Calculations on KGaGeS4 [P21] with HSE yield a calculated electronic band gap of 3.67 eV.
With r2SCAN+rVV10, we obtain for Tl2BaSnTe4 [I-42m] a calculated electronic band gap of 0.62 eV.